First-principles data

Formula	Space group	System	Functional	Remark	γ_surf [J/m2]
NiCa2(001) surface	No. 63	6.0 Å thick film	HISS	doubtful: it includes the strain energy of another functional's geometry	0.52
AlZn4La5(110) surface	No. 123	10.4 Å thick film	PBEsol	-	0.87
LaNiAu2	Cmcm	(110) surface, 11.5 Å film	HSE06	doubtful: it includes the strain energy of another functional's geometry	1.15
copper indium sulfide(100) surface	No. 62	6.4 Å thick film	PBEsol	-	0.41